According to HISS, a (110) thin film of LaAgCu (slab thickness of about 8 Å, indexed in the ordered cell, La atoms nearest the surface replaced with Sc) has a vacuum work function of 3.00 eV.